Calculated properties

orthorhombic CaCd₃O₄ [No. 65] | r²SCAN | shear modulus μ: 57 GPa | tensile modulus: 151 GPa
monoclinic HgC₄N₂H₁₄Cl₄ [No. 14] | r2SCAN+D4 | magnetic moment per atom: 0.0 Bohr magnetons per atom
orthorhombic MgBeSe₂ [No. 33] | r²SCAN | calculated density: 3.71 g/cm³ | energy above the convex hull of competing phases: 39 meV atom⁻¹ | atomisation energy per atom: 3.81 eV/atom
monoclinic Sr₂SiS₄ [No. 4] | r²SCAN | r2SCAN-calculated ε_inf: 4.43